r2SCAN shifted to the HSE06 gap run on monoclinic K2H2Se (C2/c) finished: refractive index at long wavelengths = 1.82, electronic permittivity = 3.29, refractive index at 589 nm = 1.89, birefringence at long wavelengths = 0.049, birefringence at 589 nm = 0.062, Abbe number = 16